Ti2Ge3Si (space group Pmma), dilute Zn solute by DFT-PBEsol => ΔH$_{sol}$(Zn on Si site) -0.35 eV, heat of solution of zinc on the silicon sublattice at the solubility limit -0.35 eV, ΔV per Zn-for-Si substitution -0.3 Å^3